Calculated properties

[BLYP] chalcopyrite CdSnAs2 [I-42d], Sb substituting for Sn, 1 in 8 (remark: doubtful: it includes the strain energy of another functional's geometry): substitution energy = 0.65 eV
[r2SCAN+SOC] ThSi2-type YSi2 [I41/amd], (110) surface, 8.3 Å film: work function = 3.85 eV [observed: YSi2 (phase not stated): work function = 3.48 eV (thermionic emission)]
[DFT-PBEsol] (110)-oriented NiCoFe surface [P4/mmm], thickness t = 6.9 Å: net magnetic moment = 1.67 μB per atom
[DFT-HSE06] Ga7P3As4 [R3m]: formation energy = -0.48 eV per atom
[PBEsol+SOC] Mg2Co3CuO8 [R3m], neutral Cu-on-Mg antisite (4-fold site), 28-atom cell: net spin moment of the cell = 4.992 μB, largest spin moment on one atom = 0.446 μB, largest orbital moment on one atom, in size = 0.038 μB
[DFT-r2SCAN] GaAu2Sr5 [Fmmm], neutral vacancy on the Sr sublattice (VSr) (4-fold site), periodic cell with 32 atoms: density of states within about 0.4 eV of the Fermi level = 0.696 states/eV per atom
[DFT-r2SCAN] PtRu6Nb5 [C2/m], Ta incorporated on the Nb sublattice (TaNb) (site 3 of 3), 1 in every 10 substituted: substitution energy = -0.33 eV
[OFR2] zirconium monosulfide [P4/nmm], Sc incorporated on the Zr sublattice (ScZr), 1 in every 16 substituted: density of states within about 0.4 eV of the Fermi level = 0.586 states/eV per atom
[DFT-HSE06] (10-11)-oriented hexagonal zirconium monoxide surface, thickness t = 5.2 Å: density of states within about 0.2 eV of the Fermi level = 0.399 states/eV per atom
[DFT-HSE06] Au4Ca3Ge2 [C2/m] (remark: doubtful: it includes the strain energy of another functional's geometry): formation energy = -0.67 eV per atom
[r2SCAN+D3(BJ)-ATM] RuTiSrBaO6 [F-43m]: density of states within about 0.4 eV of the Fermi level = 0.212 states/eV per atom, spin polarisation near the Fermi level = -97.36 %, largest spin moment on one atom = 1.246 μB
[DFT-HSE06] Tl3FeCl5 [Fmmm]: calculated gap between filled and empty levels = 2.994 eV, largest spin moment on one atom = 3.520 μB
[DFT-HSE06] (010)-oriented GaAuAg2F6 surface [C2/m], thickness t = 8.5 Å: electron affinity = 4.29 eV
[r2SCAN+SOC] In5AuLa [P4/mmm], neutral La on the Au site (LaAu), periodic cell with 28 atoms: density of states within about 0.4 eV of the Fermi level = 0.492 states/eV per atom
[evGW0@r2SCAN] monoclinic tungsten(VI) oxide [P2_1/c], Se incorporated on the W sublattice (SeW) (site 2 of 2), 1 in every 8 substituted (remark: doubtful: the k-mesh, or the interpolation on it, may be too coarse): calculated widest gap near the Fermi level = 2.421 eV, calculated gap between filled and empty levels = 2.421 eV [observed: undoped WO3 (P21/c): band gap = 2.7 eV (indirect)]
[DFT-r2SCAN] (110)-oriented Ag4ScY surface [P4/mmm], thickness t = 10.1 Å: work function = 3.80 eV
[r2SCAN+rVV10] (100)-oriented silver thiogallate surface [Pmn2_1], thickness t = 7.8 Å (remark: doubtful: it includes the strain energy of another functional's geometry): surface energy = 0.38 J/m²
[DFT (LDA)] ordered Mg0.4Cd0.6Se0.6Te0.4 [Cm], neutral Cd on the Te site (CdTe) (next to 1 Cd and 3 Mg), 30-atom supercell, referenced to the pure elements (remark: doubtful: it includes the strain energy of another functional's geometry): formation energy = 3.63 eV
[DFT-HSE06] RuRb2Cl5Br [I4mm] (remark: doubtful: the run may have ended in a false, metastable or unconverged electronic or spin state): calculated band gap = 0.00 eV
[DFT-HSE06] InAu14Pd [Amm2], neutral vacancy on the Au sublattice (VAu) (site 2 of 7), periodic cell with 32 atoms: density of states within about 0.4 eV of the Fermi level = 0.221 states/eV per atom
[DFT-PBEsol] Os4YLa [F-43m], Sr incorporated on the Y sublattice (SrY), 1 in every 4 substituted: substitution energy = 1.82 eV
[DFT-r2SCAN] (110)-oriented NiCo2Fe3 surface [P4mm], thickness t = 6.9 Å: density of states within about 0.2 eV of the Fermi level = 0.875 states/eV per atom, spin polarisation near the Fermi level = -67.05 %, largest spin moment on one atom = 3.085 μB
[N12] ordered Cd0.75Zn0.25Te [Pm], neutral vacancy on the Cd sublattice (VCd) (site 3 of 3), periodic cell with 32 atoms (remark: doubtful: the moment doesn't fit the electron count, so bands are partly filled on this k-mesh): net spin moment of the cell = 0.750 μB, largest spin moment on one atom = 0.079 μB
[DFT-HSE06] (010)-oriented Ni2Pt surface [C2/m], thickness t = 7.3 Å (remark: doubtful: the run may have ended in a false, metastable or unconverged electronic or spin state): density of states within about 0.2 eV of the Fermi level = 0.293 states/eV per atom, spin polarisation near the Fermi level = -29.79 %, largest spin moment on one atom = 1.217 μB
[DFT-PBEsol] Zn2IrGe, slab cut parallel to the (0001) plane, ≈8-Å-thick layer with the outermost Zn substituted by Cd, indices in the ordered crystal's lattice basis: work function = 3.20 eV
[optB88-vdW] TiBa2Se4 [I4/mmm]: density of states within about 0.2 eV of the Fermi level = 0.111 states/eV per atom
[DFT-HSE06] ScIrCoIn [F-43m], Hf substituting for Sc, 1 in 8 (remark: doubtful): spin polarisation near the Fermi level = -12.93 %, net spin moment of the cell = 6.885 μB, largest spin moment on one atom = 1.696 μB
[DFT-HSE06] (11-20)-oriented AgScTe2 surface [R3m], thickness t = 6.3 Å: calculated smallest direct gap = 1.690 eV
[DFT-PBEsol] (10-10)-oriented SnPtLu surface [P-62m], thickness t = 19.1 Å: surface energy = 1.49 J/m²
[DFT-PBEsol] (010)-oriented RuPrSi2 surface [P2_1/m], thickness t = 4.1 Å: mean distance to the nearest neighbour = 2.495 Å, distance between the film's outermost nuclei = 2.803 Å, shortest distance between two atoms = 2.264 Å
[r2SCAN+rVV10] Ni2TaTe3 [P2_1/m]: density of states within about 0.4 eV of the Fermi level = 0.521 states/eV per atom
[DFT-r2SCAN] (110)-oriented MnWVTi surface [F-43m], thickness t = 4.2 Å: mean distance to the nearest neighbour = 2.413 Å, distance between the film's outermost nuclei = 2.339 Å, shortest distance between two atoms = 2.363 Å